Computed values

Calculations on monoclinic Sn4Ca4Sr3Ba (No. 6) with HSE06 hybrid DFT yield a D_calc of 3.974 g/cc, a mean nearest-neighbor separation of 3.317 Å, a cell parameter a of 8.578 Å, a lattice parameter b of 5.208 Å, a c of 9.685 Å and an interaxial angle β in the conventional cell of 90.31 degrees. With r2SCAN meta-GGA, we obtain for monoclinic TaNbAsBi (No. 7) a D_calc of 11.43 g/cc, a mean nearest-neighbor separation of 2.679 Å, a cell parameter a of 5.159 Å, a lattice parameter b of 5.164 Å, a c of 6.606 Å and an interaxial angle β in the conventional cell of 112.9 degrees. Calculations on orthorhombic InCuAg2 (No. 47) with DFT (PBEsol) yield a D_calc of 9.960 g/cc, a mean nearest-neighbor separation of 2.821 Å, a cell parameter a of 3.916 Å, a lattice parameter b of 4.063 Å, a c of 4.130 Å and an average nearest-neighbor distance at the 12-coordinate In site of 2.855 Å. With r2SCAN meta-GGA, we obtain for zinc-blende beryllium monosulfide (+1% equibiaxial strain in (110)) a D_calc of 2.322 g/cc, a mean nearest-neighbor separation of 2.115 Å, a shortest S–neighbor distance in the first coordination shell of 2.115 Å, a largest S–ligand distance in the first coordination shell of 2.127 Å and a strain perpendicular to the (110) plane of -0.437 %. Experimentally, unstrained BeS (ZnS type, F-43m) has a density of 2.36 g/cm³. With r2SCAN meta-GGA, we obtain for trigonal Mo2LaCsO8 (No. 164) a D_calc of 3.589 g/cc, a mean nearest-neighbor separation of 1.937 Å, a cell parameter a of 6.150 Å, a c of 8.358 Å and an average nearest-neighbor distance at the 4-coordinate Mo site of 1.767 Å. Calculations on trigonal Zn2NaCsSb2 (No. 164) with r2SCAN meta-GGA yield a D_calc of 4.753 g/cc, a mean nearest-neighbor separation of 2.960 Å, a cell parameter a of 4.521 Å, a c of 10.46 Å and an average nearest-neighbor distance at the 7-coordinate Zn site of 3.131 Å. With r2SCAN meta-GGA, we obtain for triclinic AuPbSnI7 (No. 1) a D_calc of 5.747 g/cc, a mean nearest-neighbor separation of 2.881 Å, a cell parameter a of 4.656 Å, a lattice parameter b of 7.613 Å, a c of 12.42 Å and an average distance from Pb to its 8 nearest neighbors of 3.447 Å. Calculations on rhombohedral PtCrS2 (No. 166) with DFT (PBEsol) yield a D_calc of 8.964 g/cc, a mean nearest-neighbor separation of 2.255 Å, a cell parameter a of 2.995 Å, a c of 22.26 Å and an average nearest-neighbor distance at the 2-coordinate Pt site of 2.253 Å. Calculations on orthorhombic Al3GaSc2 (No. 25) with r2SCAN meta-GGA yield a D_calc of 3.707 g/cc, a mean nearest-neighbor separation of 2.693 Å, a cell parameter a of 3.194 Å, a lattice parameter b of 4.410 Å, a c of 7.650 Å and an average nearest-neighbor distance at the 3-coordinate Ga site of 2.538 Å. With DFT (PBEsol), we obtain for Na2HgSnSe2S2 (C2) a D_calc of 4.305 g/cc, a mean nearest-neighbor separation of 2.549 Å, a cell parameter a of 9.219 Å, a lattice parameter b of 10.49 Å, a c of 6.509 Å and an interaxial angle β in the conventional cell of 134.0 degrees. With r2SCAN meta-GGA, we obtain for trigonal MgGeTeO6 (No. 149) a D_calc of 5.471 g/cc, a mean nearest-neighbor separation of 1.929 Å, a cell parameter a of 4.969 Å, a c of 4.550 Å and an average nearest-neighbor distance at the 6-coordinate Mg site of 2.159 Å. Calculations on hexagonal CuNiLaSi (No. 186) with r2SCAN meta-GGA yield a D_calc of 6.641 g/cc, a mean nearest-neighbor separation of 2.512 Å, a cell parameter a of 4.063 Å, a c of 10.12 Å and an average nearest-neighbor distance at the 14-coordinate La site of 3.253 Å. With DFT (PBEsol), we obtain for monoclinic SnPb2MgS4 (No. 12) a D_calc of 6.130 g/cc, a mean nearest-neighbor separation of 2.735 Å, a cell parameter a of 13.43 Å, a lattice parameter b of 4.013 Å, a c of 7.009 Å and an interaxial angle β in the conventional cell of 100.4 degrees. Calculations on trigonal Rh9WCr2 (No. 164) with r2SCAN meta-GGA yield a D_calc of 12.22 g/cc, a mean nearest-neighbor separation of 2.675 Å, a cell parameter a of 5.380 Å, a c of 6.583 Å and an average nearest-neighbor distance at the 12-coordinate W site of 2.686 Å. With r2SCAN meta-GGA, we obtain for hexagonal Ir6WZr (No. 187) a D_calc of 19.84 g/cc, a mean nearest-neighbor separation of 2.718 Å, a cell parameter a of 5.558 Å, a c of 4.468 Å and an average nearest-neighbor distance at the 12-coordinate Zr site of 2.783 Å. Calculations on tetragonal Pt2Si (diplatinum silicide) (No. 129) with r2SCAN meta-GGA yield a D_calc of 15.40 g/cc, a mean nearest-neighbor separation of 2.332 Å, a cell parameter a of 3.807 Å, a c of 6.223 Å and an average distance from the Pt site to the atoms in its nearest-neighbour shell of 2.702 Å. As measured, Pt2Si (α, ZrH2 type, I4/mmm) has a density of 15.196 g/cm³ (at 34 at.% Si, X-ray density).